Simulation summary

Calculations on the (001) surface of Hf4IrTl [P4/mmm] with DFT (r2SCAN) yield a surface energy of 1.35 J/m2.

Calculations on LaScAu(001) [Pnma, #62] with DFT (r2SCAN) yield a surface energy of 1.11 J/m2.